Simulation summary

an isolated neutral Tc–Pt atom pair (energies in the center-of-mass system, collision at zero impact parameter, lowest state found) was studied in scalar-relativistic MP2 (remark: not checked against measurements; lacks spin-orbit coupling, which matters here), where its internuclear separation at closest approach for E = 30 eV equals 1.412 Å.